DFT results

Task: estimate the r²SCAN result for an O atom (bonded to 1 In, 1 Ga and 1 Zn; 3.74 Å from the defect) at interstitial H (charge +1; as a hydroxyl; nearest metals Ga at 2.4 Å, Ga at 2.6 Å, In at 2.7 Å, In at 2.8 Å and Ga at 2.9 Å) in InGaZnO4 (amorphous, quench rate = 270 K/ps) (remark: not checked against measurements; a learned potential made the glass; without the cell's charged background, about 0.2 eV higher per unit of positive charge; with the core hole its sign may differ).
Answer: initial-state O 1s binding-energy shift (relative to its element's mean in the defect-free film) 0.05 eV and initial-state O 1s binding-energy shift (relative to the same atom without the defect) 0.31 eV

Q: What does r²SCAN give for an O atom (bonded to 1 Ga and 3 Zn; 2.94 Å from the defect) at interstitial H (charge -1; as H on metal; nearest metals Zn at 1.7 Å, Zn at 1.7 Å, Zn at 2.4 Å, Zn at 3.1 Å and In at 3.1 Å) in amorphous phase of In-Ga-Zn-O with 1:3:2 cation stoichiometry (remark: not checked against measurements; a learned potential made the glass; usually not the lowest form at this charge; without the cell's charged background, about 0.2 eV higher per unit of positive charge; with the core hole its sign may differ)?
A: The initial-state O 1s binding-energy shift (relative to its element's mean in the defect-free film) is 0.03 eV and the initial-state O 1s binding-energy shift (relative to the same atom without the defect) is -0.11 eV.

Q: What does r²SCAN give for an O atom (neighbours In at 2.05 Å (which has 5 O), In at 2.12 Å (5 O), In at 2.13 Å (6 O)) in amorphous phase of In-Ga-Zn-O with 2:1:1 cation stoichiometry (pristine, quenched model 6) (remark: not checked against measurements; a learned potential made the glass)?
A: The initial-state O 1s binding-energy shift (relative to its element's mean in the defect-free film) is -0.16 eV.